First-principles data

PdAuAg (C2), (100) surface, 6.9 Å film by EAM (force field) -> surface formation energy 1.11 J m⁻²
trigonal In2Sn7(10-10) surface (P-31m), 19.7 Å film by LDA (remark: doubtful: it includes the strain energy of another functional's geometry) -> surface formation energy 0.58 J m⁻²
tetragonal WPt3Cu2(110) surface (P4/mmm), 5.9 Å film by EAM (force field) -> surface formation energy 2.32 J m⁻²
orthorhombic Cu2Al(001) surface (Cmcm), 8.5 Å film by EAM (force field) -> surface formation energy 1.18 J m⁻²
tetragonal GdPt2Ge2(100) surface (P4/nmm), 8.5 Å film by PBEsol -> surface formation energy 1.17 J m⁻²
tetragonal MnCo5(101) surface (P4/mmm), 11.9 Å film by SevenNet-0 (machine-learned potential) -> surface formation energy 2.31 J m⁻²
orthorhombic Ca4AuSnN2(010) surface (Amm2), 7.0 Å film by optB88-vdW (remark: doubtful: it includes the strain energy of another functional's geometry) -> surface formation energy 1.13 J m⁻²
ThCrS3 (Pnma), (100) surface, 14.2 Å film by PBEsol (remark: not the ground state) -> surface formation energy 0.79 J m⁻²